First-principles data

With revPBE, we obtain for the (001) face of MgSiO3 [C2/m] (11.0 Å thick) (remark: doubtful: it includes the strain energy of another functional's geometry) a specific surface energy of 1.53 J/m2.

With DFT-PBEsol, we obtain for a neutral Cd vacancy (site 1 of 2) in ordered Mg0.25Cd0.5Zn0.25O [Pm] (32-atom supercell) a theoretical largest spacing between adjacent energy levels near the Fermi level of 0.742 eV and a theoretical electronic gap between occupied and empty levels of 0.000 eV.